Compound & Space group & System & Functional & Largest atomic spin magnetic moment [μ_B] \\
\hline
CrAs$_3$Se$_6$S$_2$ & C2/m, no. 12 & - & HSE06 & 2.907 \\
Ni$_5$Ba$_6$O$_{15}$ & R32, no. 155 & at a pressure of 6 GPa & PBEsol & 1.467 \\
CuSr$_2$F$_6$ & Cmce, no. 64 & under uniaxial strain of -1% in the [100] direction & HSE06 & 0.802 \\
CrK$_3$O$_4$ & I$\bar{4}$2m, no. 121 & - & WC & 0.845 \\